Simulation summary

| crystal | space group | functional | shear modulus [GPa] | Young's modulus [GPa] |
|---|---|---|---|---|
| Ni2ZnSi | Fm-3m, cubic | r²SCAN | 55 | 150 |
| Ni3RhSe8 | R-3, rhombohedral | r²SCAN | 54 | 131 |
| MnTi7O16 | P2_1/m, monoclinic | r²SCAN | 67 | 179 |
| ilmenite CoTiO3 | - | r2SCAN+U | 77 | 204 |
| NiZr3Te6 | P-31m | r²SCAN | 32 | 78 |
| LiAsTeO6 | R3, rhombohedral | r²SCAN | 130 | 303 |
| Na2HfTe3 | R-3, rhombohedral | r2SCAN+rVV10 | 21 | 52 |
| Ni3P2 | I4/mmm, tetragonal | r²SCAN | 51 | 138 |
| ZrW2N4 | Pnnm, orthorhombic | r2SCAN+rVV10 | 184 | 452 |
| MgMnMo2O8 | C2/m, monoclinic | r2SCAN+U | 38 | 95 |
| NaRuO3 | P-31c | r²SCAN | 34 | 91 |
| CeMnSi | P4/nmm, tetragonal | r²SCAN | 48 | 115 |
| Y3TiO6 | Ia-3, cubic | r2SCAN+U | 57 | 153 |
| Zr5ZnSn3 | P6_3/mcm, hexagonal | r²SCAN | 75 | 184 |
| Ni5Zn3Ga2 | C2/m, monoclinic | r²SCAN | 38 | 106 |
| Pt3Si | C2/m, monoclinic | PBEsol | 69 | 188 |
| Ta3SnC2 | P6_3/mmc, hexagonal | r²SCAN | 101 | 264 |
| Zr2SbN2 | P-3m1 | r²SCAN | 36 | 100 |
| ScMg2Ir2 | I4/mmm, tetragonal | r²SCAN | 63 | 157 |
| TaNbIr | Cmm2 | r²SCAN | 122 | 316 |
| La4V3SiO16 | P1, triclinic | r2SCAN+U | 41 | 109 |
| tsumoite (BiTe) | - | PBEsol | 23 | 57 |
| Bi2HfO4S | P4/mmm | r²SCAN | 45 | 120 |
| Pb4TiO6 | Cc, monoclinic | r²SCAN | 16 | 41 |